RPBE ΔSCF on r2SCAN+rVV10 geometries gives a surface Ni atom (bonded to 5 Si, and to Sn of the adsorbate; level with the adsorbate-free surface's top heavy atom) beside intact adsorbed Sn(NMe2)4 on bare NiSi(010), in the setting Pnma, whose b is the shortest axis (coverage 0.44 per nm²) (remark: its lab check passed, but had no case like this; the thin slab distorts; the surface is metastable, as it has a lower form; its calibration, in a metal, may not carry over; at best metastable, as a reacted form is lower) a core-level Ni 2p3/2 binding energy (from the Fermi level, calibrated to one measured line) of 852.87 eV.